First-principles data

Zr$_{3}$In$_{2}$Ga (No. 123)
functional: PET-OMAD-S (machine-learned potential)
G$_{VRH}$: 48.06 GPa
isotropic Young's modulus in the Voigt–Reuss–Hill (VRH) scheme: 124.5 GPa
single-crystal elastic constant C11: 163.4 GPa
single-crystal elastic constant C12: 63.80 GPa
single-crystal elastic constant C13: 77.29 GPa
single-crystal elastic constant C33: 151.6 GPa

Mg$_{3}$Y$_{3}$IrPt$_{2}$ (No. 189)
functional: MACE-MPA-0 (machine-learned potential)
G$_{VRH}$: 32.39 GPa
isotropic Young's modulus in the Voigt–Reuss–Hill (VRH) scheme: 85.80 GPa
single-crystal elastic constant C11: 117.2 GPa
single-crystal elastic constant C12: 60.04 GPa
single-crystal elastic constant C13: 68.34 GPa
single-crystal elastic constant C33: 104.5 GPa

nickel digermanide (No. 225)
functional: MACE-MPA-0 (machine-learned potential)
G$_{VRH}$: 34.90 GPa
isotropic Young's modulus in the Voigt–Reuss–Hill (VRH) scheme: 94.96 GPa
single-crystal elastic constant C11: 174.6 GPa
single-crystal elastic constant C12: 82.97 GPa
single-crystal elastic constant C44: 29.05 GPa
polycrystalline Poisson's ratio ν (Hill average): 0.361

CoNi$_{4}$Cu$_{2}$ (No. 12)
functional: EAM (force field)
G$_{VRH}$: 77.00 GPa
isotropic Young's modulus in the Voigt–Reuss–Hill (VRH) scheme: 199.6 GPa
Γ-point frequency of the computational cell's topmost phonon branch: 288.6 1/cm
Co$_{5}$Cu$_{2}$–Ni$_{5}$Cu$_{2}$ mixing energy (C2/m endmembers as reference): 0.239 meV per atom
polycrystalline Poisson's ratio ν (Hill average): 0.296
longitudinal sound velocity v$_{l}$ (polycrystalline): 5.457 km s⁻¹

ordered KI$_{0.5}$Cl$_{0.5}$ (No. 123)
functional: DFT-r2SCAN
G$_{VRH}$: 7.81 GPa
isotropic Young's modulus in the Voigt–Reuss–Hill (VRH) scheme: 19.85 GPa
KCl–KI mixing energy (Fm$\bar{3}$m endmembers as reference): 55.96 meV per atom
polycrystalline Poisson's ratio ν (Hill average): 0.270
longitudinal sound velocity v$_{l}$ (polycrystalline): 3.103 km s⁻¹
transverse acoustic velocity v$_{T}$ in polycrystalline form: 1.741 km s⁻¹

CoAg$_{3}$Cu$_{2}$ (No. 156)
functional: PET-OMat-S (machine-learned potential)
G$_{VRH}$: 33.92 GPa
isotropic Young's modulus in the Voigt–Reuss–Hill (VRH) scheme: 92.54 GPa
single-crystal elastic constant C11: 176.2 GPa
single-crystal elastic constant C12: 95.63 GPa
single-crystal elastic constant C13: 75.73 GPa
single-crystal elastic constant C33: 174.8 GPa

CuNi$_{3}$O$_{4}$ (No. 69)
functional: MACE-MPA-0 (machine-learned potential)
G$_{VRH}$: 34.72 GPa
isotropic Young's modulus in the Voigt–Reuss–Hill (VRH) scheme: 94.13 GPa
Γ-point frequency of the computational cell's topmost phonon branch: 488.1 1/cm
CuO–NiO mixing energy (P42/mmc endmembers as reference): -37.36 meV per atom
polycrystalline Poisson's ratio ν (Hill average): 0.356
longitudinal sound velocity v$_{l}$ (polycrystalline): 5.189 km s⁻¹

In$_{7}$P$_{2}$As$_{2}$Sb$_{3}$ (No. 160)
functional: PET-OMAD-S (machine-learned potential)
G$_{VRH}$: 22.22 GPa
isotropic Young's modulus in the Voigt–Reuss–Hill (VRH) scheme: 57.77 GPa
single-crystal elastic constant C11: 81.14 GPa
single-crystal elastic constant C12: 31.45 GPa
single-crystal elastic constant C13: 29.54 GPa
single-crystal elastic constant C33: 90.91 GPa